Simulation summary

At the HSE06 level, tetragonal Lu2Au2In (P4/mbm, No. 127) (DFT-r2SCAN optimised crystal structure) shows a mean Fermi velocity v_F of 7.08 ×10⁵ m/s. At the r²SCAN level, rhombohedral NaCu4Sb2 (R-3m, No. 166) (DFT-r2SCAN optimised crystal structure) shows a mean Fermi velocity v_F of 8.35 ×10⁵ m/s.